DFT results

GGA-PBEsol run on Hf2CN (P4/mmm) finished: N(E) within ~0.4 eV of E_F = 0.228 states/eV per atom
optB88-vdW run on HfZrMo3W (R3m) finished: N(E) within ~0.4 eV of E_F = 0.589 states/eV per atom
GGA-PBEsol run on HgIn (R-3m), Si_In, doped with 6.25% silicon and biaxially strained by +2.4% in the (0001) plane finished: N(E) within ~0.4 eV of E_F = 0.426 states/eV per atom
DFT-LDA run on CGeSiSn (P3m1), Sn_Ge (q = 0), 36-atom supercell finished: N(E) within ~0.4 eV of E_F = 0.081 states/eV per atom
GGA-PBE run on CoNi2PtSi4 (P21/m) finished: N(E) within ~0.4 eV of E_F = 0.311 states/eV per atom
revPBE run on C15 HfZn2 (Fd-3m), Zr substituting for Hf, 1 in 8 finished: N(E) within ~0.4 eV of E_F = 0.908 states/eV per atom
TPSS run on In6N5P (P3m1), Sn substituting for In (site 6 of 6), 16.7% Sn finished: N(E) within ~0.4 eV of E_F = 0.152 states/eV per atom
GGA-PBE run on molybdenum mononitride (P63/mmc), Sb_Mo (site 2 of 2), doped with 6.25% antimony finished: N(E) within ~0.4 eV of E_F = 0.436 states/eV per atom
optB88-vdW run on TaW3Se8 (Pmm2), neutral Se vacancy (site 3 of 4), 24-atom cell (remark: doubtful) finished: N(E) within ~0.4 eV of E_F = 0.310 states/eV per atom
r²SCAN run on Hf3TiN4 (Pm-3m), neutral Hf-on-Ti antisite, 32-atom cell finished: N(E) within ~0.4 eV of E_F = 0.318 states/eV per atom
r²SCAN run on Ge3Si2Sn (P3m1), Sn_Si (q = 0) (site 2 of 2), 24-atom supercell finished: N(E) within ~0.4 eV of E_F = 0.051 states/eV per atom
optB88-vdW run on Mo2Si8TaW (Pmmm), In_Si (next to 4 Mo, 5 Si and 1 Ta), doped with 6.25% indium finished: N(E) within ~0.4 eV of E_F = 0.270 states/eV per atom